Compound & System & Functional & Remark & Result \\
\hline
gaseous NH2Cl & name: chloroamine & binary-encounter-Bethe (BEB) theory on G0W0 levels//ωB97X-D3(BJ) & this method missed its lab check & σ$_{max}$ (total electron-impact ionization) 6.20 Å² \\
gaseous AlCl2(NMe3) & name: dichloro(trimethylamine)aluminium & binary-encounter-Bethe (BEB) theory on G0W0 levels//ωB97X-D3(BJ) & this method missed its lab check & σ$_{max}$ (total electron-impact ionization) 21.4 Å² \\
gaseous SnBrI3 & name: bromotriiodotin & binary-encounter-Bethe (BEB) theory on G0W0 levels//ωB97X-D3(BJ) & this method missed its lab check & σ$_{max}$ (total electron-impact ionization) 24.3 Å² \\
gaseous Me2S & name: dimethyl sulfide & binary-encounter-Bethe (BEB) theory on G0W0 levels//ωB97X-D3(BJ) & this method missed its lab check & σ$_{max}$ (total electron-impact ionization) 10.5 Å² \\
gaseous VBr2 & name: vanadium dibromide & binary-encounter-Bethe (BEB) theory on Hartree-Fock orbitals with an ωB97M-V threshold & not checked against measurements & σ$_{max}$ (total electron-impact ionization) 11.3 Å²; position of the maximum in the electron ionisation cross-section 64 eV \\
gaseous MgI(OH) & name: hydroxoiodomagnesium & binary-encounter-Bethe (BEB) theory on Hartree-Fock orbitals with an ωB97M-V threshold & this method missed its lab check & σ$_{max}$ (total electron-impact ionization) 9.84 Å² \\
gaseous TiOCl & name: chlorooxotitanium & binary-encounter-Bethe (BEB) theory on G0W0 levels//ωB97X-D3(BJ) & not checked against measurements & σ$_{max}$ (total electron-impact ionization) 9.21 Å²; position of the maximum in the electron ionisation cross-section 77 eV \\
gaseous SiMe2(NH2) & name: amidodimethylsilicon & binary-encounter-Bethe (BEB) theory on G0W0 levels//ωB97X-D3(BJ) & this method missed its lab check & σ$_{max}$ (total electron-impact ionization) 13.1 Å² \\
gaseous SiMe3(NHMe) & name: trimethyl(methylamino)silane & binary-encounter-Bethe (BEB) theory on Hartree-Fock orbitals with an ωB97M-V threshold & this method missed its lab check & σ$_{max}$ (total electron-impact ionization) 17.1 Å² \\
gaseous GeMe2Cl & name: chlorodimethylgermanium & binary-encounter-Bethe (BEB) theory on G0W0 levels//ωB97X-D3(BJ) & this method missed its lab check & σ$_{max}$ (total electron-impact ionization) 13.8 Å² \\
gaseous GeMe(OH) & name: hydroxo(methyl)germanium & binary-encounter-Bethe (BEB) theory on Hartree-Fock orbitals with an ωB97M-V threshold & this method missed its lab check & σ$_{max}$ (total electron-impact ionization) 8.24 Å² \\
gaseous Sc(SiH3)3 & name: tris(silyl)scandium & binary-encounter-Bethe (BEB) theory on G0W0 levels//ωB97X-D3(BJ) & not checked against measurements & σ$_{max}$ (total electron-impact ionization) 19.5 Å²; position of the maximum in the electron ionisation cross-section 56 eV \\
gaseous SbCl2(NEtMe) & name: dichloro(ethylmethylamido)antimony & binary-encounter-Bethe (BEB) theory on G0W0 levels//ωB97X-D3(BJ) & this method missed its lab check & σ$_{max}$ (total electron-impact ionization) 22.6 Å² \\
gaseous TiCl(NMe2) & name: chloro(dimethylamido)titanium & binary-encounter-Bethe (BEB) theory on G0W0 levels//ωB97X-D3(BJ) & not checked against measurements & σ$_{max}$ (total electron-impact ionization) 16.6 Å²; position of the maximum in the electron ionisation cross-section 72 eV \\
gaseous Mg(NEtMe)(OH) & name: (ethylmethylamido)(hydroxo)magnesium & binary-encounter-Bethe (BEB) theory on G0W0 levels//ωB97X-D3(BJ) & this method missed its lab check & σ$_{max}$ (total electron-impact ionization) 16.6 Å² \\
gaseous FeS & name: iron monosulfide & binary-encounter-Bethe (BEB) theory on G0W0 levels//ωB97X-D3(BJ) & not checked against measurements & σ$_{max}$ (total electron-impact ionization) 9.09 Å²; position of the maximum in the electron ionisation cross-section 65 eV \\